DFT results

PBEsol on r2SCAN+rVV10 geometries predicts that a free-standing (001) slab of polar orthorhombic (Pca21) ZrO2 with 6 cation layers (P along [001], 1×2 supercell, 2 each of OH⁻ on the (+) polar surface and H⁺ on the (−) polar surface, Zr-site doping with 1 Ba plus 1 O vacancy per 53 Å² supercell, Ba in cation layer 1 counted from the (−) surface) (remark: not checked against measurements; includes a lasting rearrangement of the host) has an E_sol per Ba (rocksalt BaO → monoclinic ZrO2) of -2.012 eV per Ba.